Pb2Al2Si2O9 in Pbcn by r²SCAN shifted to the HSE06 gap → refractive index at long wavelengths 1.93, electronic permittivity 3.71, refractive index at 589 nm 1.97, birefringence at long wavelengths 0.003, birefringence at 589 nm 0.006, Abbe number 33
molybdenum(V) fluoride in Pbcm by r²SCAN+U+rVV10 shifted to the HSE06 gap → refractive index at long wavelengths 1.66, electronic permittivity 2.74, refractive index at 589 nm 1.69, birefringence at long wavelengths 0.052, birefringence at 589 nm 0.052, onset of direct absorption at 1 per μm 2.92 eV
Tl4CeTe4 in C2/m by r²SCAN+rVV10 shifted to the HSE06 gap → refractive index at long wavelengths 3.32, electronic permittivity 11.0, refractive index at 589 nm 3.87, birefringence at long wavelengths 0.049, birefringence at 589 nm 0.304, onset of direct absorption at 1 per μm 1.34 eV
SrYAuTe3 in Cmcm by r²SCAN+rVV10 shifted to the HSE06 gap → refractive index at long wavelengths 3.00, electronic permittivity 9.03, refractive index at 589 nm 3.50, birefringence at long wavelengths 0.041, birefringence at 589 nm 0.099, onset of direct absorption at 1 per μm 1.76 eV
Fr2ScF5 in P4/mmm by r²SCAN shifted to the HSE06 gap → refractive index at long wavelengths 1.49, electronic permittivity 2.22, refractive index at 589 nm 1.50, birefringence at long wavelengths 0.011, birefringence at 589 nm 0.012, Abbe number 75
NaTl2AgF6 in R3 by r²SCAN shifted to the HSE06 gap → refractive index at long wavelengths 1.68, electronic permittivity 2.82, refractive index at 589 nm 1.72, birefringence at long wavelengths 0.017, birefringence at 589 nm 0.022, Abbe number 24
C20H11F2NO2 in P-1 by r²SCAN+rVV10 shifted to the HSE06 gap → refractive index at long wavelengths 1.91, electronic permittivity 3.67, refractive index at 589 nm 2.04, birefringence at long wavelengths 0.670, birefringence at 589 nm 0.833, Abbe number 6.7
Mg3NiCl8 in R-3m by r²SCAN+U+rVV10 shifted to the HSE06 gap → refractive index at long wavelengths 1.74, electronic permittivity 3.04, refractive index at 589 nm 1.77, birefringence at long wavelengths 0.034, birefringence at 589 nm 0.037, Abbe number 45
ordered Cs0.5K0.5I0.5Br0.5 in R3m by r²SCAN shifted to the HSE06 gap with spin–orbit coupling → refractive index at long wavelengths 1.68, electronic permittivity 2.82, refractive index at 589 nm 1.71, birefringence at long wavelengths 0.009, birefringence at 589 nm 0.010, Abbe number 30
Ba2MnV2O8(OH) in P21/m by r²SCAN+U shifted to the HSE06 gap → refractive index at long wavelengths 1.98, electronic permittivity 3.91, refractive index at 589 nm 2.03, birefringence at long wavelengths 0.089, birefringence at 589 nm 0.092, onset of direct absorption at 1 per μm 3.01 eV
Ba2CoSi2O7 in C2/c by r²SCAN+U shifted to the HSE06 gap → refractive index at long wavelengths 1.73, electronic permittivity 2.98, refractive index at 589 nm 1.75, birefringence at long wavelengths 0.009, birefringence at 589 nm 0.009, Abbe number 52
Fr3H2Cl in P-3m1 by r²SCAN+rVV10 shifted to the HSE06 gap → refractive index at long wavelengths 1.72, electronic permittivity 2.97, refractive index at 589 nm 1.77, birefringence at long wavelengths 0.003, birefringence at 589 nm 0.005, Abbe number 19
Sr3VO6 in Cmc2_1 by r²SCAN shifted to the HSE06 gap → refractive index at long wavelengths 1.99, electronic permittivity 3.96, refractive index at 589 nm 2.37, birefringence at long wavelengths 0.483, birefringence at 589 nm 1.302, onset of direct absorption at 1 per μm 2.34 eV
cadmium pyrovanadate in P-1 by r²SCAN shifted to the HSE06 gap → refractive index at long wavelengths 2.13, electronic permittivity 4.55, refractive index at 589 nm 2.20, birefringence at long wavelengths 0.100, birefringence at 589 nm 0.115, Abbe number 22
Ag3FeV2O8 in C2/c by r²SCAN+U shifted to the HSE06 gap → refractive index at long wavelengths 2.29, electronic permittivity 5.25, refractive index at 589 nm 2.43, birefringence at long wavelengths 0.062, birefringence at 589 nm 0.092, Abbe number 11
BiHgO2Br in P2_1/m by r²SCAN+rVV10 shifted to the HSE06 gap → refractive index at long wavelengths 2.27, electronic permittivity 5.17, refractive index at 589 nm 2.39, birefringence at long wavelengths 0.125, birefringence at 589 nm 0.119, Abbe number 13
C6H14Cl2N8Sn in P2_1/c by r²SCAN+rVV10 shifted to the HSE06 gap → refractive index at long wavelengths 1.70, electronic permittivity 2.90, refractive index at 589 nm 1.73, birefringence at long wavelengths 0.089, birefringence at 589 nm 0.094, Abbe number 41
La13Gd3O24 in P1 by r²SCAN shifted to the HSE06 gap → refractive index at long wavelengths 1.95, electronic permittivity 3.79, refractive index at 589 nm 1.98, birefringence at long wavelengths 0.001, birefringence at 589 nm 0.002, Abbe number 37
YZn3P3 in P6_3/mmc by r²SCAN shifted to the HSE06 gap → refractive index at long wavelengths 3.29, electronic permittivity 10.8, refractive index at 589 nm 4.03, birefringence at long wavelengths 0.057, birefringence at 589 nm 0.084, onset of direct absorption at 1 per μm 2.07 eV
ordered Cs2K0.5Li0.5GaF6 in R-3m by r²SCAN shifted to the HSE06 gap → refractive index at long wavelengths 1.48, electronic permittivity 2.20, refractive index at 589 nm 1.49, birefringence at long wavelengths 0.001, birefringence at 589 nm 0.001, Abbe number 95
Ag2TcCl4F2 in C2/m by r²SCAN+rVV10 shifted to the HSE06 gap → refractive index at long wavelengths 2.13, electronic permittivity 4.52, refractive index at 589 nm 2.22, birefringence at long wavelengths 0.246, birefringence at 589 nm 0.323, onset of direct absorption at 1 per μm 2.85 eV
FrGdO2 in P6_3/mmc by r²SCAN shifted to the HSE06 gap → refractive index at long wavelengths 2.00, electronic permittivity 4.01, refractive index at 589 nm 2.05, birefringence at long wavelengths 0.073, birefringence at 589 nm 0.074, Abbe number 33
SrCuAlSe3 in P2_1/m by r²SCAN shifted to the HSE06 gap → refractive index at long wavelengths 2.61, electronic permittivity 6.82, refractive index at 589 nm 2.77, birefringence at long wavelengths 0.134, birefringence at 589 nm 0.265, onset of direct absorption at 1 per μm 1.81 eV
CsPb2PuO6 in R3 by r²SCAN shifted to the HSE06 gap → refractive index at long wavelengths 2.24, electronic permittivity 5.01, refractive index at 589 nm 2.42, birefringence at long wavelengths 0.134, birefringence at 589 nm 0.202, onset of direct absorption at 1 per μm 2.52 eV
K3Ag2Zr4F23 in P2_1/c by r²SCAN shifted to the HSE06 gap → refractive index at long wavelengths 1.57, electronic permittivity 2.46, refractive index at 589 nm 1.59, birefringence at long wavelengths 0.080, birefringence at 589 nm 0.090, Abbe number 34
RaVSe3 in Cmc2_1 by r²SCAN+rVV10 shifted to the HSE06 gap → refractive index at long wavelengths 3.81, electronic permittivity 14.5, refractive index at 589 nm 2.96, birefringence at long wavelengths 0.657, birefringence at 589 nm 0.235, onset of direct absorption at 1 per μm 0.55 eV
LiPaSeS2 in P2_1/m by r²SCAN shifted to the HSE06 gap → refractive index at long wavelengths 2.95, electronic permittivity 8.68, refractive index at 589 nm 3.55, birefringence at long wavelengths 0.546, birefringence at 589 nm 0.899, onset of direct absorption at 1 per μm 1.37 eV
Hf2ON2 in P1 by r²SCAN shifted to the HSE06 gap → refractive index at long wavelengths 2.47, electronic permittivity 6.10, refractive index at 589 nm 2.56, birefringence at long wavelengths 0.027, birefringence at 589 nm 0.033, Abbe number 21
Ca3Fe2Re2O12 in P1 by r²SCAN+U shifted to the HSE06 gap → refractive index at long wavelengths 2.86, electronic permittivity 8.17, refractive index at 589 nm 2.11, birefringence at long wavelengths 0.294, birefringence at 589 nm 0.470, onset of direct absorption at 1 per μm 1.09 eV
Mn3Cr3V2O16 in P1 by r²SCAN+U shifted to the HSE06 gap → refractive index at long wavelengths 2.63, electronic permittivity 6.92, refractive index at 589 nm 3.30, birefringence at long wavelengths 0.301, birefringence at 589 nm 1.320, onset of direct absorption at 1 per μm 1.99 eV
K3ReClF6 in P4/mbm by r²SCAN shifted to the HSE06 gap → refractive index at long wavelengths 1.51, electronic permittivity 2.29, refractive index at 589 nm 1.52, birefringence at long wavelengths 0.015, birefringence at 589 nm 0.015, Abbe number 68
KNpN2 in C2/m by r²SCAN shifted to the HSE06 gap → refractive index at long wavelengths 2.26, electronic permittivity 5.11, refractive index at 589 nm 2.37, birefringence at long wavelengths 0.624, birefringence at 589 nm 0.699, Abbe number 11